Computed values

fluorinated monoclinic HfO2(-111), with 18.3 F per nm², Xe atom (bonded to 2 F) of intact adsorbed XeF2, coverage 0.76 per nm² | r2SCAN+rVV10 (remark: the surface is metastable, as it has a lower form; a bond of the surface opens) | shortest Xe–F bond length: 1.93 Å | maximum Xe–F bond length: 2.13 Å | height along the surface normal, measured from the adsorbate-free slab's topmost heavy atom: 1.5 Å